DFT results

We ran DFT-r2SCAN on tetragonal TlCs₄Cl₅ (#79) (under uniaxial strain of -1.2% in the [100] direction) and found that its static permittivity is 7.9. When RhAsSe (P213) (at 10 GPa) is calculated with r2SCAN+D3(BJ), the static permittivity is 21.1. When monoclinic TlBi₂O₄F (#12) is calculated with DFT-PBEsol, the static permittivity is 40.0. We ran DFT-PBEsol on trigonal caesium hexachloroplumbate(IV) (#164) and found that its static permittivity is 7.6. We ran DFT-r2SCAN on monoclinic silicon(IV) oxide (#5) and found that its static permittivity is 3.8. Experimentally, SiO2 (amorphous, quartz glass) has a static permittivity of 3.8. We ran DFT-PBEsol on MgTa2O6 (P42/mnm) (+3% biaxial strain in the (001) plane, other dimensions held) and found that its static permittivity is 41.2. In the lab, unstrained MgTa2O6 (P42/mnm) shows a static permittivity of 30.3 (ceramic, microwave frequency). When tetragonal Cd₂GeSe₄ (#121) ((001)-plane biaxial strain: +2.4%) is calculated with DFT-r2SCAN, the static permittivity is 9.8. When monoclinic Mg₃LiKO₄ (#8) is calculated with DFT-PBEsol, the static permittivity is 9.4. When tetragonal AlZnBO₄ (#82) ((001)-plane biaxial strain: +0.8%) is calculated with r2SCAN+D4, the static permittivity is 6.8. We ran DFT-PBEsol on rhombohedral PdMgO₃ (#148) and found that its static permittivity is 11.2. When hexagonal Ga₂CuAgO₄ (#187) is calculated with PBEsol+U, the static permittivity is 10.5. We ran DFT-PBEsol on cubic PdNa₂H₆ (#225) and found that its static permittivity is 7.4.